First-principles data

- cubic Cs2 F6 Zr1 (Fm3̄m): r2SCAN shear modulus G 5 GPa, E 14 GPa
- trigonal Cu3 Mg1 Zr2 (P3̄m1): PBE volume per atom 16.9 Å3/atom
- Ruddlesden-Popper Sr₂ZrO₄: r2SCAN calculated density 5.07 g/cc, E_hull (compound itself excluded from the hull) 34 meV per atom, E_coh 6.33 eV atom⁻¹
- orthorhombic Cr3 Mn1 O6 (Ibca): r2SCAN volume per atom 10.1 Å3/atom